First-principles data

With r²SCAN, we obtain for cubic GaNiMo$_6$ (No. 200) a formation energy per atom of -0.05 eV atom⁻¹.

Calculations on monoclinic SnZr$_4$S$_{10}$ (No. 12) with SCAN (remark: doubtful: it includes the strain energy of another functional's geometry) yield a formation energy per atom of -1.52 eV atom⁻¹.

With r2SCAN+SOC, we obtain for trigonal Cd$_2$PbSeTe$_2$ (No. 156) a formation energy per atom of -0.49 eV atom⁻¹.

With r2SCAN+rVV10, we obtain for monoclinic TiWS$_4$ (No. 8) (remark: doubtful: it includes the strain energy of another functional's geometry) a formation energy per atom of -1.12 eV atom⁻¹.

With MACE-MPA-0 (machine-learned potential), we obtain for Ti4N3O (Cmmm) a formation energy per atom of -1.99 eV atom⁻¹.

With PBEsol+D3, we obtain for tetragonal LiO$_2$Cl (No. 138) (remark: doubtful: it relaxed to a cell whose proportions differ from the given one's by over 8%) a formation energy per atom of -0.93 eV atom⁻¹.

Calculations on tetragonal GaAlAg$_2$Se$_4$ (No. 82) with PBEsol+D3 (remark: doubtful: it includes the strain energy of another functional's geometry) yield a formation energy per atom of -0.47 eV atom⁻¹.

With r²SCAN, we obtain for orthorhombic Ir$_3$RuO$_8$ (No. 71) a formation energy per atom of -1.02 eV atom⁻¹.

Calculations on orthorhombic Sb$_5$Ga$_3$As$_8$ (No. 25) with r²SCAN yield a formation energy per atom of 0.09 eV atom⁻¹.

With r2SCAN+D3(BJ), we obtain for trigonal W$_3$TaS$_7$Te (No. 156) a formation energy per atom of -0.90 eV atom⁻¹.

With r²SCAN, we obtain for Sn3CdO4 (Amm2) (remark: doubtful: it includes the strain energy of another functional's geometry) a formation energy per atom of -1.26 eV atom⁻¹.

Calculations on monoclinic C$_5$Cl$_2$BrI$_2$N (No. 14) with LDA yield a formation energy per atom of 0.02 eV atom⁻¹.

With LDA, we obtain for FePTe4 (C2/m) (remark: doubtful: it includes the strain energy of another functional's geometry) a formation energy per atom of 0.04 eV atom⁻¹.

Calculations on trigonal OsMnBaO$_6$ (No. 149) with SCAN (remark: doubtful: it includes the strain energy of another functional's geometry) yield a formation energy per atom of -1.95 eV atom⁻¹.

With LAK, we obtain for rhombohedral CdFe$_6$Si (No. 166) (moments aligned ferromagnetically) (remark: doubtful: it includes the strain energy of another functional's geometry) a formation energy per atom of 0.28 eV atom⁻¹.

Calculations on tetragonal RhV$_7$ (No. 139) with LAK (remark: doubtful: it includes the strain energy of another functional's geometry) yield a formation energy per atom of -0.18 eV atom⁻¹.

Calculations on orthorhombic SnCdPb$_2$Se$_4$ (No. 65) with rSCAN (remark: doubtful: it includes the strain energy of another functional's geometry) yield a formation energy per atom of -0.56 eV atom⁻¹.

With OFR2, we obtain for tetragonal Ni$_2$CuMg$_5$O$_8$ (No. 123) (remark: doubtful: it includes the strain energy of another functional's geometry) a formation energy per atom of -2.04 eV atom⁻¹.

Calculations on trigonal Al$_3$InAsSb$_3$ (No. 156) with r²SCAN yield a formation energy per atom of -0.30 eV atom⁻¹.

Calculations on triclinic C$_{18}$H$_4$F$_4$N$_4$S$_4$ (No. 2) with r2SCAN+D4 yield a formation energy per atom of -0.17 eV atom⁻¹.

Calculations on tetragonal Mg$_5$Se$_4$Te (No. 87) with GGA-PBEsol yield a formation energy per atom of -1.16 eV atom⁻¹.

Calculations on tetragonal BiLi$_3$Se$_4$ (No. 139) with MS2 (remark: doubtful: it includes the strain energy of another functional's geometry) yield a formation energy per atom of -0.67 eV atom⁻¹.

Calculations on CaLa2Se3 (P-3m1) with RPA@r2SCAN yield a formation energy per atom of -2.15 eV atom⁻¹.

Calculations on trigonal Sn$_4$CuPdNi$_2$ (No. 164) with LDA (remark: doubtful: it includes the strain energy of another functional's geometry) yield a formation energy per atom of -0.32 eV atom⁻¹.